Simulation summary

Q: What does transition-state theory on rev-vdW-DF2//r2SCAN+rVV10 give for the reaction O-H* + HfCp(NMe2)3 → O-Hf(C5H5)(NMe2)2* + HNMe2 (HfCp(NMe2)3 = (cyclopentadienyl)tris(dimethylamido)hafnium) at a full inhibitor layer of 1,3-dimethylimidazol-2-ylidene (bound by IMe + H* → C5H9N2*; 0.8 per nm²) on amorphous HfO2 with 6.7×10¹⁴ OH/cm² (at a gas pressure of 10 Pa, in a 1.19 nm² simulation cell) (remark: not checked against measurements; from a constrained structure, not a true saddle; one patch of a glass that a learned potential made; the rate leaves out the wait in a deeper state, so may be far too fast; the top may be a constrained point on the way into the layer; with estimated vibrations)?
A: The log₁₀ of the net reaction rate per surface site (s⁻¹) at 150 °C, side reactions ignored is 1.3, the log₁₀ of the net reaction rate per surface site (s⁻¹) at 250 °C, side reactions ignored is -0.1 and the log₁₀ of the net reaction rate per surface site (s⁻¹) at 350 °C, side reactions ignored is -1.1.

Task: estimate the rev-vdW-DF2//r2SCAN+rVV10 result for H2 adsorbed on a full inhibitor layer of trimethylamine (bound by NMe3 → C3H8N* + ½ H2; 3.4 per nm²) on clean W(110) surface (1.48 nm² surface unit cell) (remark: r2SCAN+rVV10 missed its lab check on layers' densities and losses).
Answer: adsorption energy for molecular (undissociated) adsorption, negative if favourable -0.05 eV